First-principles data

gaseous Si(nPr)(OMe)3, name: trimethoxy(propyl)silane | binary-encounter-Bethe (BEB) theory on G0W0 levels//ωB97X-D3(BJ) (remark: not checked against measurements) | total electron ionization cross section at 12 eV: 0.401 Å² | total electron ionization cross section at 15 eV: 2.62 Å² | total electron ionization cross section at 20 eV: 8.14 Å² | total electron ionization cross section at 30 eV: 16.7 Å² | total electron ionization cross section at 50 eV: 24.0 Å² | total electron ionization cross section at 70 eV: 25.9 Å²